Calculated properties

Calculations on CaTaN2 (R-3m) with DFT-PBEsol yield an average DOS within approximately ±0.2 eV of the Fermi level of 0.317 states/eV per atom, a Fermi velocity averaged over the Fermi surface of 6.018 10⁵ m/s, a G_VRH of 156.5 GPa, a Hill-averaged Young's modulus of 377.6 GPa, a C11 of 435.3 GPa and a C12 of 101.5 GPa.
Calculations on Ca₂PtGaO₆ (R3̄, No. 148) (at 8 GPa) with DFT-PBEsol (remark: without LO-TO splitting) yield an ω_max(Γ) of 771 cm^-1.
Calculations on Zr₃N₄ (zirconium(IV) nitride) (R3̄m, No. 166) with GW (G0W0@HSE06) yield a calculated energy gap of 1.70 eV. In experiments on Zr3N4 (cubic Th3P4 type, I-43d), the band gap is 1.6 eV (direct; spectroscopy combined with theory, soft X-ray spectroscopy).
Calculations on ZrPd₂ (Fmmm, No. 69) with DFT (r2SCAN) yield an average DOS within approximately ±0.4 eV of the Fermi level of 0.516 states/eV per atom and a maximum zone-centre phonon frequency ω_max of the modelled cell of 199.5 cm^-1.
Calculations on AgPS (Pnma, No. 62) (+2.4% biaxial (001) strain at constant perpendicular cell length) with DFT-PBEsol yield a lowest zone-centre optic mode frequency (negative when imaginary) of 28.18 cm^-1.
Calculations on BaTiAs₂S₈ (P3̄, No. 147) with DFT-PBEsol yield a m_e* of 0.82 m0.
With MACE-MPA-0 (machine-learned potential), we obtain for LiSb₃O₄Cl₂ (Amm2, No. 38) a lowest zone-centre optic mode frequency (negative when imaginary) of 59.98 cm^-1.
With HSE06+D3, we obtain for HfCl2I2 (P2/c) a ρ_calc of 4.534 g/cm³, a mean nearest-neighbour (NN) spacing of 2.552 Å, a length of lattice vector a of 6.678 Å, a unit-cell parameter b of 8.984 Å, a cell length c of 6.235 Å and a β (conventional cell) of 99.85 °.
Calculations on HfZr₂Co₃Zn₃In₃ (Imm2, No. 44) (+1.5% biaxial (001) strain at constant perpendicular cell length) with r2SCAN+SOC yield a strain energy E_s of 6.233 meV per atom and an avg. in-plane stress (+ = tension) of 4.006 GPa.
Calculations on ordered Cd₀.₅Mg₀.₅S (Pmn2₁, No. 31) (uniaxially strained by +2.4% along [001]) with DFT (r2SCAN) yield a lowest zone-centre optic mode frequency (negative when imaginary) of 48.70 cm^-1, an average high-frequency dielectric constant of 4.520 and a long-wavelength refractive index n_∞ averaged over polarisation directions of 2.126.
With DFT-PBEsol, we obtain for V₂CSn MAX phase an average DOS within approximately ±0.2 eV of the Fermi level of 0.740 states/eV per atom, a G_VRH of 82.39 GPa, a Hill-averaged Young's modulus of 208.4 GPa, a C11 of 232.4 GPa, a C12 of 59.38 GPa and a C13 of 127.0 GPa.
Calculations on Sc2O2BrI (P4mm) with rev-vdW-DF2 (remark: without LO-TO splitting) yield an ω_max(Γ) of 566 cm^-1.
Calculations on ScAgGaSn (Pmmm, No. 47) with vdW-DF2 yield a lowest zone-centre optic mode frequency (negative when imaginary) of 41.47 cm^-1.
With DFT (LDA), we obtain for ordered ZrIn₀.₅Al₀.₅ (P4/mmm, No. 123) (+1% biaxial (100) strain at constant perpendicular cell length) (remark: without LO-TO splitting) an ω_max(Γ) of 304 cm^-1.
Calculations on RhCu7 (P4/mmm) with DFT-PBEsol yield a lowest zone-centre optic mode frequency (negative when imaginary) of 122.3 cm^-1, an e-ph resistivity at room temperature (I ∥ ab) of 5.860 μΩ cm, a ρ_ph(300 K) along c of 5.626 μΩ cm, a λ_ep of 0.155 and an electronic MFP λ_e (T = 300 K) of 18.09 nm.
Calculations on Sr₂AgMg (Amm2, No. 38) with MACE-MPA-0 (machine-learned potential) yield a ΔH_f of -0.17 eV per atom.